Calculated properties

Task: estimate the r2SCAN result for Cu_Ga in α-GaN (total magnetization (μB): 2 for q = 0, 1 for q = -1) (remark: the carrier changes its orbital on the way; such barriers missed their lab check, and real ones can be far lower).
Answer: Marcus barrier for electron capture in charge state 0 0.80 eV and Marcus barrier for hole capture in charge state -1 0.23 eV

Task: estimate the HISS result for Li on Ga's site in beta-Ga2O3 (C2/m) (on the Ga site with 4 O neighbours at a mean 1.84 Å, net spin 2 μB at charge 0 and 1 μB at charge -1) (remark: such barriers missed their lab check, and real ones can be far lower).
Answer: Marcus barrier for electron capture in charge state 0 0.70 eV